Task: estimate the PBEsol ΔSCF on r2SCAN+rVV10 geometries result for a C atom (bonded to 3 H and C) of intact adsorbed BuOH on amorphous HfO2 with 6.7 OH per nm² (coverage 0.84 per nm²) (remark: its lab check passed, but had no case like this; one small patch, and a learned potential made the glass).
Answer: core-level C 1s binding energy (from the vacuum level of the adsorbate-free surface, calibrated to one measured line) 289.46 eV

Q: What does PBEsol ΔSCF on r2SCAN+rVV10 geometries give for a C atom (in a molecule with no bond to the surface; bonded to 2 H, N and C; one of 4 alike) of intact adsorbed Hf(NEtMe)4 on amorphous SiO2 surface at a coverage of 4.1 Si-CH3 groups per nm² (coverage 0.69 × 10¹⁴ cm⁻²) (remark: its lab check passed, but had no case like this; one small patch, and a learned potential made the glass)?
A: The core-level C 1s binding energy (from the vacuum level of the adsorbate-free surface, calibrated to one measured line) is 290.05 eV.

Task: estimate the r2SCAN ΔSCF on r2SCAN+rVV10 geometries result for a C atom (in CO; bonded to O, and to 3 Rh of the surface) of the adsorbed product of the step Ru(dmbd)(CO)3 → Ru(dmbd)(CO)2* + CO* (dmbd = 2,3-dimethylbutadiene) on bare Rh(111) (coverage 1.01 per nm²) (remark: its lab check passed, but had no case like this; the product may have lower forms).
Answer: core-level C 1s binding energy (from the Fermi level, calibrated to one measured line) 285.25 eV

Task: estimate the r2SCAN ΔSCF on r2SCAN+rVV10 geometries result for a C atom (in C4H10Ga; bonded to 2 H, C and Ga; C-C 1.53 Å, C-Ga 1.96 Å) of reacted GaEt3 (split into C4H10Ga (on O) and C2H5 (on Ga)) on bare amorphous InGaZnO4 (coverage 0.86 per nm²) (remark: its lab check passed, but had no case like this; one small patch, and a learned potential made the glass; other products may be lower).
Answer: core-level C 1s binding energy (from the vacuum level of the adsorbate-free surface, calibrated to one measured line) 289.02 eV

Task: estimate the r2SCAN ΔSCF on r2SCAN+rVV10 geometries result for a C atom (bonded to 3 H and O; one of 4 alike) of intact adsorbed Hf(OMe)4 on uncovered (0001) face of ruthenium (coverage 0.99 × 10¹⁴ cm⁻²) (remark: its lab check passed, but had no case like this; the hole is probably overscreened in this small cell; a charge-transfer final state, so the main line may lie higher).
Answer: core-level C 1s binding energy (from the Fermi level, calibrated to one measured line) 286.65 eV

Task: estimate the PBEsol ΔSCF on r2SCAN+rVV10 geometries result for a C atom (in C3H5O; bonded to 2 H and 2 C) of reacted EtCOOH (split into C3H5O (on Ni and Si) and OH (on Si)) on clean NiSi(010) slab (Miller indices referred to the Pnma cell with b shortest) (coverage 0.89 × 10¹⁴ cm⁻²) (remark: its lab check passed, but had no case like this; the thin slab distorts; the surface is metastable, as it has a lower form; other products may be lower).
Answer: core-level C 1s binding energy (from the Fermi level, calibrated to one measured line) 284.39 eV

Q: What does PBEsol ΔSCF on r2SCAN+rVV10 geometries give for a C atom (bonded to 3 H and C) of intact adsorbed EtOH on bare GaN(10-10) (coverage 1.01 per nm²) (remark: its lab check passed, but had no case like this; at best metastable, as a reacted form is lower)?
A: The core-level C 1s binding energy (from the vacuum level of the adsorbate-free surface, calibrated to one measured line) is 290.03 eV.

Task: estimate the PBEsol ΔSCF on r2SCAN+rVV10 geometries result for a C atom (in C4H10AlO; bonded to H, O and 2 C) of the adsorbed product of the step N-H* + AlMe2(OiPr) → N-AlMe(OiPr)* + CH4 on β-Si3N4(0001) with 6.0 NH2 and 6.0 NH per nm² (coverage 0.67 per nm²) (remark: its lab check passed, but had no case like this; the product may have lower forms).
Answer: core-level C 1s binding energy (from the vacuum level of the adsorbate-free surface, calibrated to one measured line) 290.25 eV

Task: estimate the HSE06 ΔSCF on r2SCAN+rVV10 geometries result for a C atom (bonded to 3 H and Al, and to Si of the surface) of intact adsorbed AlHMe2 on bare Si(100) slab with p(2×2) dimer buckling (coverage 0.85 × 10¹⁴ cm⁻²) (remark: its lab check passed, but had no case like this; at best metastable, as a reacted form is lower).
Answer: core-level C 1s binding energy (from the vacuum level of the adsorbate-free surface, calibrated to one measured line) 290.27 eV

Q: What does PBEsol ΔSCF on r2SCAN+rVV10 geometries give for a C atom (in C2H3O2; bonded to 2 O and C) of reacted acetic acid (split into C2H3O2 (on Zn) and H (on O)) on hydroxylated wurtzite ZnO(0001), with 5.6 bridging OH per nm² (coverage 0.92 per nm²) (remark: the slab has an unscreened polarization field; the slab's own field lowers the top's lines by roughly 0.2 eV against the substrate's; other products may be lower; less sure, as electrons probably drifted into a level that the hole pulls down)?
A: The core-level C 1s binding energy (from the vacuum level of the adsorbate-free surface, calibrated to one measured line) is 291.76 eV.

Task: estimate the HSE06 ΔSCF on r2SCAN+rVV10 geometries result for a C atom (in C4F4; bonded to 2 C and F) of reacted hexafluorobutadiene (split into C4F4 (on O and Zr) and 2 × F (on Zr)) on pristine monoclinic ZrO2(-111) (coverage 0.75 × 10¹⁴ cm⁻²) (remark: its lab check passed, but had no case like this; other products may be lower).
Answer: core-level C 1s binding energy (from the vacuum level of the adsorbate-free surface, calibrated to one measured line) 292.56 eV

Task: estimate the PBEsol ΔSCF on r2SCAN+rVV10 geometries result for a C atom (bonded to 3 H and N; one of 3 alike) of intact adsorbed AlH3(NMe3) on bare NiAl(110) (coverage 1.08 per nm²) (remark: its lab check passed, but had no case like this; the hole is probably overscreened in this small cell; a charge-transfer final state, so the main line may lie higher).
Answer: core-level C 1s binding energy (from the Fermi level, calibrated to one measured line) 287.08 eV

Task: estimate the r2SCAN ΔSCF on r2SCAN+rVV10 geometries result for a C atom (bonded to 2 Ru and 2 Al of the surface) of reacted CF (split into C (on Al and Ru) and F (on Al and Ru)) on clean RuAl(110) surface (coverage 1.00 × 10¹⁴ cm⁻²) (remark: its lab check passed, but had no case like this; other products may be lower).
Answer: core-level C 1s binding energy (from the Fermi level, calibrated to one measured line) 283.26 eV

Task: estimate the RPBE ΔSCF on r2SCAN+rVV10 geometries result for a C atom (bonded to 3 H and C; C-C 1.50 Å) of gaseous acetylacetone (enol) (Hacac) (one molecule in free space).
Answer: core-level C 1s binding energy (from the vacuum level, calibrated to one measured line) 290.80 eV and core-level C 1s binding-energy shift (relative to C bonded to 4 H in gaseous CH4) -0.04 eV

Q: What does r2SCAN ΔSCF on r2SCAN+rVV10 geometries give for a C atom (bonded to H, N and 2 C; one of 2 alike) of intact adsorbed SiH3(NiPr2) on clean TiN(100) surface (coverage 0.86 × 10¹⁴ cm⁻²) (remark: its lab check passed, but had no case like this; the hole is probably overscreened in this small cell)?
A: The core-level C 1s binding energy (from the Fermi level, calibrated to one measured line) is 286.78 eV.

Task: estimate the RPBE ΔSCF on r2SCAN+rVV10 geometries result for a C atom (bonded to 3 F, and to Ir of the surface) of intact adsorbed CF3 on uncovered (111) face of iridium (coverage 0.98 × 10¹⁴ cm⁻²) (remark: its lab check passed, but had no case like this).
Answer: core-level C 1s binding energy (from the Fermi level, calibrated to one measured line) 289.14 eV

Task: estimate the RPBE ΔSCF on r2SCAN+rVV10 geometries result for a C atom (in CH3; bonded to 3 H, and to 3 Co of the surface) of reacted AlMe2Cl (split into CH3Al (on Co), CH3 (on Co) and Cl (on Co)) on bare Co(0001) (coverage 1.19 per nm²) (remark: its lab check passed, but had no case like this; other products may be lower).
Answer: core-level C 1s binding energy (from the Fermi level, calibrated to one measured line) 283.89 eV

Task: estimate the PBEsol ΔSCF on r2SCAN+rVV10 geometries result for a C atom (in C2H2; bonded to H and C, and to 3 Mo of the surface; one of 2 alike) of reacted C2H4 (split into C2H2 (on Mo) and 2 × H (on Mo)) on bare Mo(110) (coverage 0.89 per nm²) (remark: other products may be lower).
Answer: core-level C 1s binding energy (from the Fermi level, calibrated to one measured line) 283.87 eV

Task: estimate the HSE06 ΔSCF on r2SCAN+rVV10 geometries result for a C atom (in CH3O3S; bonded to 3 H and S) of the adsorbed product of the step OH* + MeSO3H → O3SMe* + H2O on hydroxylated bixbyite In2O3(111), with 3.4 bridging OH per nm² (coverage 0.56 per nm²) (remark: its lab check passed, but had no case like this; the product may have lower forms).
Answer: core-level C 1s binding energy (from the vacuum level of the adsorbate-free surface, calibrated to one measured line) 290.92 eV

Task: estimate the HSE06 ΔSCF on r2SCAN+rVV10 geometries result for a C atom (in C7H7O; bonded to H and 2 C; one of 5 alike) of reacted benzaldehyde (turned into C7H7O (with H from the slab, on Si)) on Si0.5Ge0.5(100)-(2×1), with one H on each dimer atom (coverage 0.82 per nm²) (remark: its lab check passed, but had no case like this; one random arrangement of the alloy; other products may be lower).
Answer: core-level C 1s binding energy (from the vacuum level of the adsorbate-free surface, calibrated to one measured line) 289.24 eV

Task: estimate the PBEsol ΔSCF on r2SCAN+rVV10 geometries result for a C atom (bonded to 3 H and C) of intact adsorbed GaEt3 on pristine (001) facet of C54-type TiSi2 (coverage 0.64 × 10¹⁴ cm⁻²) (remark: its lab check passed, but had no case like this; the thin slab distorts; the surface is metastable, as it has a lower form; at best metastable, as a reacted form is lower).
Answer: core-level C 1s binding energy (from the Fermi level, calibrated to one measured line) 285.00 eV

Task: estimate the RPBE ΔSCF on r2SCAN+rVV10 geometries result for a C atom (bonded to 3 H and C) of intact adsorbed EtCOOH on uncovered (110) face of tungsten (coverage 0.88 × 10¹⁴ cm⁻²) (remark: its lab check passed, but had no case like this).
Answer: core-level C 1s binding energy (from the Fermi level, calibrated to one measured line) 284.62 eV

Q: What does r2SCAN ΔSCF on r2SCAN+rVV10 geometries give for a C atom (bonded to O and 2 C; C-O 1.23 Å, C-C 1.43 to 1.54 Å) of gaseous hexafluoroacetylacetone (enol) (Hhfac) (one molecule in free space)?
A: The core-level C 1s binding energy (from the vacuum level, calibrated to one measured line) is 294.47 eV, the core-level C 1s binding-energy shift (relative to C bonded to 4 H in gaseous CH4) is 3.63 eV, the initial-state part of the C 1s shift (relative to C bonded to 4 H in gaseous CH4) is 4.62 eV and the final-state (screening) part of the C 1s shift (relative to C bonded to 4 H in gaseous CH4) is -0.99 eV.

Q: What does RPBE ΔSCF on r2SCAN+rVV10 geometries give for a C atom (bonded to 3 H and N; one of 2 alike) of gaseous ethyldimethylamine (NEtMe2) (one molecule in free space)?
A: The core-level C 1s binding energy (from the vacuum level, calibrated to one measured line) is 291.10 eV and the core-level C 1s binding-energy shift (relative to C bonded to 4 H in gaseous CH4) is 0.26 eV.

Q: What does HSE06 ΔSCF on r2SCAN+rVV10 geometries give for a C atom (in C3H9Si; bonded to 3 H and Si; one of 3 alike) of the adsorbed product of the step O-H* + SiMe3(NMe2) → O-SiMe3* + HNMe2 on hydroxylated α-Al2O3(1-102), with 4.1 terminal OH and 4.1 bridging OH per nm² (coverage 0.82 per nm²) (remark: its lab check passed, but had no case like this; the product may have lower forms)?
A: The core-level C 1s binding energy (from the vacuum level of the adsorbate-free surface, calibrated to one measured line) is 288.75 eV.

Q: What does HSE06 ΔSCF on r2SCAN+rVV10 geometries give for a C atom (bonded to H, O and 2 C) of gaseous isopropoxodimethylaluminium (AlMe2(OiPr)) (one molecule in free space) (remark: its lab check passed, but lacked some of these elements)?
A: The core-level C 1s binding energy (from the vacuum level, calibrated to one measured line) is 291.94 eV and the core-level C 1s binding-energy shift (relative to C bonded to 4 H in gaseous CH4) is 1.10 eV.